We ran r2SCAN meta-GGA on Y4HfRu (P4/mmm, no. 123) (at the lattice parameters of Sc4HfRu) and found that its D(E) averaged from about 0.2 eV below to about 0.2 eV above E_F is 0.944 states/eV per atom, its unscreened plasma energy averaged over polarisation directions is 4.038 eV, its Drude ħω_p (ab-plane component) is 4.356 eV, its ħω_p,c is 3.314 eV, its (ρλ)_avg over directions is 12.19 10⁻¹⁶ Ω m² and its ρλ figure of merit for basal-plane transport is 10.25 10⁻¹⁶ Ω m².

We ran HSE06 hybrid DFT on IrCuGa4 (I422, no. 97) and found that its D(E) averaged from about 0.2 eV below to about 0.2 eV above E_F is 0.377 states/eV per atom.

When Zn4SSeTe2 (I-42m, no. 121) is calculated with r2SCAN meta-GGA, the calculated direct band gap is 1.470 eV.

We ran PBEsol+DMFT on triiron silicide (Fm-3m, no. 225) (ε_[110] = -2.4%, uniaxial) and found that its calculated bandgap is 0.0 eV. When unstrained Fe3Si (Fm-3m) is measured, the band gap is 0 eV (metallic, no gap).

When CaLa2Se3 (P-3m1, no. 164) (at the lattice parameters of BaLa2Se3) is calculated with DFT (PBEsol), the ρ_ab (phonon-limited, 300 K) is 39.03 uOhm cm, the phonon contribution to the c-axis resistivity at 300 K is 198.6 uOhm cm, the λ_ep is 0.327 and the mean free path of electrons at 300 K is 5.630 nm.

When dimolybdenum nitride (P63/mmc, no. 194) is calculated with PET-MAD-S 1.6 (machine-learned potential) (remark: without LO-TO splitting), the highest optical phonon frequency at Γ is 525 cm-1.

We ran r2SCAN+SOC on Hg2CuSbS4 (I-42m) and found that its orientationally averaged effective hole mass (harmonic average) is 0.875 m_0.

When NiSiS3 (C2/m, no. 12) is calculated with rVV10 (remark: without LO-TO splitting), the highest optical phonon frequency at Γ is 554 cm-1.

When Ta2Ti2GeSi (P4mm, no. 99) is calculated with AM05, the D(E) averaged from about 0.2 eV below to about 0.2 eV above E_F is 0.561 states/eV per atom.

When Au2SnTe3 (Cmc21, no. 36) is calculated with r2SCAN+rVV10 (remark: doubtful: the cells may differ in a second way, such as a distortion that only some of them made, so their differences needn't come from the stated change), the volume is 32 Å3/atom.

We ran r2SCAN meta-GGA on LaInSe2 (R-3m, no. 166) and found that its ΔE_f is -1.6 eV per atom.

We ran HSE06+BSE on calcium nitride bromide (R-3m, no. 166) and found that its E_B of the lowest-lying direct exciton is 0.596 eV, its excitation energy of the lowest-lying bright excitonic state is 3.023 eV and its refractive index n at 589 nm with electron-hole interaction is 2.332.